| Crystal | Case | Theory | Remark | Result |
|---|---|---|---|---|
| non-crystalline In-Ga oxide of metal composition In:Ga = 2:1 | O atom (bonded to 4 In; 3.73 Å from the defect) at interstitial H (charge -1; as a hydroxyl; nearest metals In at 2.4 Å, In at 2.5 Å, In at 2.5 Å, In at 2.6 Å and Ga at 3.0 Å) | r2SCAN | such values missed their lab check; a learned potential made the glass; metals trap two of the electrons, and in HSE06 such forms are almost never as stable as charge +1; includes a lasting rearrangement of the glass; the sign means little, as η is near 1 | ¹⁷O NMR quadrupolar coupling parameter C_Q -1.32 MHz; EFG asymmetry parameter η 0.95 |
| amorphous In-Ga-Zn oxide (In:Ga:Zn = 2:1:2) | O atom (bonded to 1 In and 2 Ga; 3.55 Å from the defect) at an O vacancy (charge +2; the missing O was bonded to 1 In, 1 Ga and 2 Zn; nearest metals Ga at 2.1 Å, Zn at 2.4 Å, In at 2.6 Å, Zn at 2.8 Å and In at 3.1 Å) | HSE06 on r2SCAN geometries | such values missed their lab check; a learned potential made the glass; includes a lasting rearrangement of the glass | ¹⁷O NMR quadrupolar coupling parameter C_Q 4.12 MHz |